[M05] Mg3Cd3S5Se [Pm], Bi substituting for Mg (site 3 of 3), 1 in 6 (remark: doubtful: the moment doesn't fit the electron count, so bands are partly filled on this k-mesh): theoretical maximum gap around the Fermi energy = 1.588 eV, theoretical energy of the lowest unoccupied state relative to the highest occupied state = 0.000 eV, total magnetization of the cell = 0.750 μB, largest local spin magnetic moment μ_spin = 0.193 μB
[DFT-PBEsol] Bi₂GaIn₆ [C2/m] (remark: without LO-TO splitting): top zone-centre optical mode = 121 1/cm